Simulation summary

r²SCAN predicts that C₂Hf₂Ta in C2/c, No. 15 has a calculated bandgap of 0.00 eV.